DFT results

Task: estimate the PBEsol ΔSCF on r2SCAN+rVV10 geometries result for an O atom (in C4H10AlO4; bonded to 2 O) of the adsorbed product of the step O-AlMe(OiPr)* + O3 → O-Al(OiPr)(OOOMe)* (earlier: AlMe2(OiPr) monomer binds at O-H and loses Me as CH4) on hydroxyl-terminated α-Al2O3(0001) at a bridging OH coverage of 15.3 nm⁻² (0.73 nm⁻² coverage) (remark: its lab check passed, but had no case like this; the product may have lower forms; less sure, as electrons probably drifted into a level that the hole pulls down).
Answer: O 1s core-level binding energy (CLBE, from the surface's pre-adsorption vacuum level, aligned to one measured peak) 538.73 eV and XPS chemical shift of O 1s from the substrate component 4.39 eV

Task: estimate the r2SCAN ΔSCF on r2SCAN+rVV10 geometries result for a surface O atom (bonded to 3 Zn, and to Si of the adsorbate; 0.1 Å above the adsorbate-free surface's top heavy atom) beside the adsorbed product of the step SiH(NMe2)3 → SiH(NMe2)2* + NMe2* on bare wurtzite ZnO(10-10) surface (0.75 nm⁻² coverage) (remark: its lab check passed, but had no case like this; the product may have lower forms).
Answer: O 1s core-level binding energy (CLBE, from the surface's pre-adsorption vacuum level, aligned to one measured peak) 536.83 eV, XPS chemical shift of O 1s from the substrate component 1.36 eV, O 1s initial-state shift vs. the substrate line 0.79 eV and O 1s XPS shift due to final-state effects, measured from the substrate's own peak 0.57 eV

Task: estimate the r2SCAN ΔSCF on r2SCAN+rVV10 geometries result for a surface O atom (bonded to 3 Zr, and to Si of the adsorbate; 0.8 Å below the adsorbate-free surface's top heavy atom) beside intact adsorbed Si(nPr)(OMe)3 on hydroxylated monoclinic ZrO2(-111) surface (4.5 bridging OH/nm²) (0.75 nm⁻² coverage) (remark: its lab check passed, but had no case like this; a bond of the surface opens).
Answer: O 1s core-level binding energy (CLBE, from the surface's pre-adsorption vacuum level, aligned to one measured peak) 535.60 eV, XPS chemical shift of O 1s from the substrate component 0.94 eV, O 1s initial-state shift vs. the substrate line 0.46 eV and O 1s XPS shift due to final-state effects, measured from the substrate's own peak 0.48 eV

Task: estimate the PBEsol ΔSCF on r2SCAN+rVV10 geometries result for an O atom (in C5HF6O2; bonded to C; accepting 2 H bonds from O) of reacted hexafluoroacetylacetone (enol) (split into C5HF6O2 (on Hf) and H (on O)) on hydroxylated monoclinic HfO2(-111), with 2.3 terminal OH, 2.3 bridging OH and 2.3 H2O per nm² (coverage 0.76 per nm²) (remark: its lab check passed, but had no case like this; other products may be lower).
Answer: O 1s core-level binding energy (CLBE, from the surface's pre-adsorption vacuum level, aligned to one measured peak) 536.85 eV and XPS chemical shift of O 1s from the substrate component 1.96 eV

Task: estimate the PBEsol ΔSCF on r2SCAN+rVV10 geometries result for an O atom (in a molecule with no bond to the surface; bonded to C and Si; accepting an H bond from N; one of 3 alike) of intact adsorbed SiPh(OMe)3 on Si3N4(0001) (β phase, NH2: 6.0 nm⁻², NH: 6.0 nm⁻²) (0.67 nm⁻² coverage) (remark: its lab check passed, but had no case like this).
Answer: O 1s core-level binding energy (CLBE, from the surface's pre-adsorption vacuum level, aligned to one measured peak) 537.11 eV

Q: What does HSE06 ΔSCF on r2SCAN+rVV10 geometries give for a surface O atom (bonded to Cu, and to C and Al of the adsorbate; 1.2 Å above the adsorbate-free surface's top heavy atom) beside reacted AlMe3 (split into CH3Al (on O), CH3 (on O) and CH3CuO (with CuO from the slab, with no bond to the surface)) on clean Cu2O(111) slab (0.81 nm⁻² coverage) (remark: its lab check passed, but had no case like this; another termination may be more stable; the surface is metastable, as it has a lower form; includes a rearrangement of the slab; other products may be lower)?
A: The O 1s core-level binding energy (CLBE, from the surface's pre-adsorption vacuum level, aligned to one measured peak) is 536.43 eV and the XPS chemical shift of O 1s from the substrate component is 0.76 eV.

Q: What does PBEsol ΔSCF on r2SCAN+rVV10 geometries give for a surface O atom (bonded to Ta, and to Al of the adsorbate; 0.2 Å below the adsorbate-free surface's top heavy atom) beside the adsorbed product of the step O-H* + O-AlMeCl* → (O)2AlCl* + CH4 (earlier: AlMe2Cl monomer binds at O-H and loses Me as CH4) on amorphous Ta2O5 with a surface OH density of 4.7 nm⁻² (0.79 nm⁻² coverage) (remark: its lab check passed, but had no case like this; one small patch, and a learned potential made the glass; the surface is metastable, as it has a lower form; the product may have lower forms)?
A: The O 1s core-level binding energy (CLBE, from the surface's pre-adsorption vacuum level, aligned to one measured peak) is 535.10 eV and the XPS chemical shift of O 1s from the substrate component is -0.24 eV.

Q: What does r2SCAN ΔSCF on r2SCAN+rVV10 geometries give for a surface O atom (bonded to 2 Ti, and to Si of the adsorbate; 0.7 Å below the adsorbate-free surface's top heavy atom) beside intact adsorbed SiCl4 on hydroxylated anatase TiO2(001) slab with 4.7 terminally bound OH per nm² of surface (0.78 nm⁻² coverage) (remark: its lab check passed, but had no case like this; the real surface's full reconstruction is left out)?
A: The O 1s core-level binding energy (CLBE, from the surface's pre-adsorption vacuum level, aligned to one measured peak) is 536.85 eV, the XPS chemical shift of O 1s from the substrate component is 1.19 eV, the O 1s initial-state shift vs. the substrate line is 0.40 eV and the O 1s XPS shift due to final-state effects, measured from the substrate's own peak is 0.79 eV.

Q: What does PBEsol ΔSCF on r2SCAN+rVV10 geometries give for an O atom (in ClH2NOV; bonded to V; accepting 2 H bonds from O) of the adsorbed product of the step O-VOCl2* + NH3 → O-VOCl(NH2)* + HCl (earlier: VOCl3 binds at O-H and loses Cl as HCl) on α-cristobalite SiO2(101) with 4.9 single silanols per nm² (coverage 0.61 per nm²) (remark: its lab check passed, but had no case like this; the product may have lower forms)?
A: The O 1s core-level binding energy (CLBE, from the surface's pre-adsorption vacuum level, aligned to one measured peak) is 537.40 eV and the XPS chemical shift of O 1s from the substrate component is -0.54 eV.

Task: estimate the PBEsol ΔSCF on r2SCAN+rVV10 geometries result for an O atom (bonded to C and Ti, and to Si of the surface; one of 3 alike) of intact adsorbed Ti(OMe)4 on Si-terminated bare CoSi2(111) surface (outermost trilayer Si-Co-Si) (0.91 nm⁻² coverage) (remark: its lab check passed, but had no case like this).
Answer: O 1s binding energy (referenced to the Fermi level, calibrated to one measured line) 532.92 eV

Q: What does HSE06 ΔSCF on r2SCAN+rVV10 geometries give for an O atom (in CO; bonded to C) of reacted CO (inserted into a surface Si-Si bond) on unpassivated Si(111) surface in the 2×2 adatom–rest-atom structure (0.65 nm⁻² coverage) (remark: the real surface's full reconstruction is left out; other products may be lower; less sure, as electrons probably drifted into a level that the hole pulls down)?
A: The O 1s core-level binding energy (CLBE, from the surface's pre-adsorption vacuum level, aligned to one measured peak) is 535.87 eV.

Q: What does PBEsol ΔSCF on r2SCAN+rVV10 geometries give for an O atom (in O3Ru; bonded to Ru, and to Ir of the surface; one of 2 alike) of the adsorbed product of the step RuO4 → RuO3* + O* on bare Ir(111) surface (0.98 nm⁻² coverage) (remark: its lab check passed, but had no case like this; the product may have lower forms)?
A: The O 1s binding energy (referenced to the Fermi level, calibrated to one measured line) is 530.00 eV.

Q: What does PBEsol ΔSCF on r2SCAN+rVV10 geometries give for an O atom (in C6O5W; bonded to C, and to Ti of the surface; one of 2 alike) of reacted W(CO)6 (split into C6O5W (on Si and Ti) and O (on Si and Ti)) on clean C54 TiSi2(001) surface (0.64 nm⁻² coverage) (remark: its lab check passed, but had no case like this; the thin slab distorts; the surface is metastable, as it has a lower form; other products may be lower)?
A: The O 1s binding energy (referenced to the Fermi level, calibrated to one measured line) is 533.08 eV.

Task: estimate the LAK ΔSCF on r2SCAN geometries result for an O atom (bonded to 2 Hf at 2.15 to 2.17 Å and 3 Ti at 2.15 to 2.42 Å; 3.1 Å from the defect's centre; 1.4 Å outside the electrode's outer plane) at interstitial N (1.4 Å outside the electrode's outer plane) in a stack of HfO2 (monoclinic, (001) orientation) between TiN(111) electrode layers (remark: atoms' shifts narrowly missed their lab check; one small model of the interface; the oxide's binding energies are probably too high).
Answer: O 1s BE (vs. EF, calibrated to one measured line) 531.76 eV

Task: estimate the HSE06 ΔSCF on r2SCAN+rVV10 geometries result for an O atom (bonded to C, and to In of the surface) of intact adsorbed HCOOH on hydroxylated bixbyite In2O3(111), with 3.4 bridging OH per nm² (coverage 0.56 per nm²) (remark: at best metastable, as a reacted form is lower).
Answer: O 1s core-level binding energy (CLBE, from the surface's pre-adsorption vacuum level, aligned to one measured peak) 535.03 eV and XPS chemical shift of O 1s from the substrate component 1.21 eV

Q: What does HSE06 ΔSCF on r2SCAN+rVV10 geometries give for a surface O atom (bonded to 4 Ga; 1.6 Å below the adsorbate-free surface's top heavy atom) beside reacted AlMe3 (split into C2H6Al (on Ga and O) and CH3 (on Ga)) on beta-Ga2O3 (010) (clean surface) (0.73 nm⁻² coverage) (remark: its lab check passed, but had no case like this; the surface is metastable, as it has a lower form; other products may be lower)?
A: The O 1s core-level binding energy (CLBE, from the surface's pre-adsorption vacuum level, aligned to one measured peak) is 536.82 eV and the XPS chemical shift of O 1s from the substrate component is 0.53 eV.

Task: estimate the r2SCAN ΔSCF on r2SCAN+rVV10 geometries result for an O atom (in Cl2MoO2; bonded to Mo, and to Ge of the surface) of reacted MoO2Cl2 (inserted into a surface Ge-Ge bond) on Ge(100)-(2×1):H with H–Ge–Ge–H dimers (0.78 nm⁻² coverage) (remark: its lab check passed, but had no case like this; other products may be lower; less sure, as electrons probably drifted into a level that the hole pulls down).
Answer: O 1s core-level binding energy (CLBE, from the surface's pre-adsorption vacuum level, aligned to one measured peak) 535.73 eV

Task: estimate the r2SCAN ΔSCF on r2SCAN+rVV10 geometries result for an O atom (bonded to C and Ti) of intact adsorbed Ti(OiPr)4 on bare Cu(111) surface (0.67 nm⁻² coverage) (remark: its lab check passed, but had no case like this; the hole is probably overscreened in this small cell; a charge-transfer final state, so the main line may lie higher).
Answer: O 1s binding energy (referenced to the Fermi level, calibrated to one measured line) 532.37 eV

Task: estimate the r2SCAN ΔSCF on r2SCAN+rVV10 geometries result for an O atom (bonded to S) of intact adsorbed SO2 on (2×2)-O_hcp/Ru(0001) at θ_O = 0.25 (0.99 nm⁻² coverage).
Answer: O 1s binding energy (referenced to the Fermi level, calibrated to one measured line) 530.03 eV

Task: estimate the HSE06 ΔSCF on r2SCAN+rVV10 geometries result for an O atom (in C2H7O3Sn; bonded to C and Sn, and to Zn of the surface; accepting an H bond from O) of the adsorbed product of the step O-Sn(OMe)3* + H2O → O-Sn(OH)(OMe)2* + MeOH (earlier: Sn(OMe)4 monomer binds at O-H and loses OMe as MeOH) on amorphous InGaZnO4 with a surface OH density of 6.9 nm⁻² (0.86 nm⁻² coverage) (remark: its lab check passed, but had no case like this; one small patch, and a learned potential made the glass; the surface is metastable, as it has a lower form; the product may have lower forms).
Answer: O 1s core-level binding energy (CLBE, from the surface's pre-adsorption vacuum level, aligned to one measured peak) 536.59 eV and XPS chemical shift of O 1s from the substrate component 2.05 eV